* double perovskite MgLa2GeO6, Nb_La defect, sublattice concentration 1/8: GGA-PBEsol lattice constant a 5.500 Å, lattice constant c 13.30 Å, mean distance from the doped site to its 3 nearest neighbours 2.173 Å, change in volume per atom -0.064 %
* orthorhombic BaSeS (space group Cmcm), two-dimensional (2D) nanosheet, layer number N = 1: HSEsol calculated band gap 2.21 eV
* trigonal AgAuPdSn (space group P3m1), (11-20)-oriented surface, 4.6 Å thick: HSE06 calculated band gap 0.00 eV
* wurtz-stannite Cu2CdSiS4, Ge_Cd defect, sublattice concentration 1/4: r2SCAN-L (remark: doubtful: it includes the strain energy of another functional's geometry) substitution energy 1.61 eV